crystal	symmetry	method	magnetization M [Bohr magnetons per atom]
CaCoTeO6	Cc, No. 9	r2SCAN+U	0.11
ZrGeMoO6	P4_2nm, No. 102	r2SCAN+U	0.00
Y11In9Ga4	Cmmm, No. 65	DFT-r2SCAN	0.00
Ti2Cu3	Cmcm, No. 63	DFT-r2SCAN	0.00
BaEu2I6	P-31m, No. 162	r2SCAN+rVV10	1.56
Ti2Ge	I4/mmm	DFT-r2SCAN	0.00
Fe14CoGa	Cmmm, No. 65	DFT-r2SCAN	2.40
Ti3Al5	P4/mmm	DFT-r2SCAN	0.00